rhombohedral Ta₅Mo₂ (space group R-3m) | AM05 | density of states within about 0.4 eV of the Fermi level 0.934 states/eV per atom
cubic IrRhZnGa (space group F-43m) | SOGGA | density of states within about 0.4 eV of the Fermi level 0.295 states/eV per atom
tetragonal SrY₃In₄ (space group P4/mmm), neutral V_Sr center, 32-site supercell | r2SCAN+SOC | density of states within about 0.4 eV of the Fermi level 0.567 states/eV per atom
monoclinic TaW₃S₃Se₅ (space group Cm) | r2SCAN+rVV10 | density of states within about 0.4 eV of the Fermi level 0.284 states/eV per atom